Computed values

Formula; Space group; Case; Method; Mean isomer shift against Ru metal [mm/s]
NbV5Ru6 intermetallic; Cmmm, No. 65; ruthenium-99 Mössbauer spectra; r2SCAN meta-GGA; 0.05
Ru5CuAl6 intermetallic; Immm, No. 71; ruthenium-99 Mössbauer spectra; r2SCAN meta-GGA; -0.43
Sc5Ru6Sn; Cmmm; 99Ru Mössbauer spectrum; r2SCAN meta-GGA; -0.28
V3Ru5 intermetallic; Cmmm, No. 65; ruthenium-99 Mössbauer spectra; r2SCAN meta-GGA; 0.06